* Y3Lu3Al2O2 (Fmmm): r2SCAN density of states N(E) averaged over approximately E_F ± 0.4 eV 0.572 states/eV per atom, largest normal-mode wavenumber at the simulation cell's Brillouin-zone center 428.2 cm-1
* BaPt2Cu4 (I4/mmm): r2SCAN average volume per atom 16.3 Å^3/atom
* RhSn (P63/mmc): PBEsol (remark: doubtful) Fermi-surface average of v_F 7.864 10⁵ m/s
* KLaAg2I6 (R3): PET-OMAD-S+D3(BJ) (machine-learned potential) enthalpy of formation -1.13 eV atom⁻¹